DFT results

1. Al2SbSe4 (space group P4/nnc): HSE06+D3 formation energy -0.76 eV per atom